Calculated properties

[r2SCAN on HSE06 geometries] cubic Y2O3, aluminum incorporated on the yttrium sublattice neighboring aluminum incorporated on the yttrium sublattice, charge -1, spin 1/2, on the Y site with 6 O at a mean 2.28 Å and the Y site with 6 O at a mean 2.28 Å, about C1 symmetry, nucleus: Y with 6 O at 2.21 to 2.41 Å, with the most spin (remark: hardly checked against measurements for such a metal; the orbital term is left out, and may be large; the isotropic part lacks core polarization): isotropic part of the ⁸⁹Y hyperfine tensor = -45.6 MHz, Y-89 axial HFCC b (A∥ = a_iso + 2b) = -4.37 MHz